Ta$_2$Ni$_3$Zn (P6$_3$/mmc, #194), (10-10) face, 8.4 Å film / PBEsol / density of states within about 0.2 eV of the Fermi level: 1.132 states/eV per atom
Zr$_2$S (P-3m1, #164) / HSE06 / density of states within about 0.2 eV of the Fermi level: 0.273 states/eV per atom / mean Fermi velocity: 5.105 10⁵ m/s
Sc$_6$Ge$_2$PTe$_3$ (C2/m, #12), (010) face, 17.7 Å film / r²SCAN / density of states within about 0.2 eV of the Fermi level: 0.349 states/eV per atom
Hf$_5$Rh$_4$Zn (P4/mmm, #123), (101) face, 12.9 Å film / PBEsol / density of states within about 0.2 eV of the Fermi level: 0.751 states/eV per atom
MgScS$_2$ (R-3m, #166) / r²SCAN / density of states within about 0.2 eV of the Fermi level: 0.425 states/eV per atom / mean Fermi velocity: 4.602 10⁵ m/s
MnP-type IrSi (Pnma), (110) surface, 9.8 Å film / r²SCAN / density of states within about 0.2 eV of the Fermi level: 0.347 states/eV per atom
U$_2$O$_2$Te (I4/mmm, #139), (101) face, 7.4 Å film / vdW-DF2 (remark: doubtful) / density of states within about 0.2 eV of the Fermi level: 0.915 states/eV per atom / spin polarisation near the Fermi level: 90.65 %
WPtNi (I4mm), (110) surface, 9.6 Å film / PBEsol / density of states within about 0.2 eV of the Fermi level: 0.938 states/eV per atom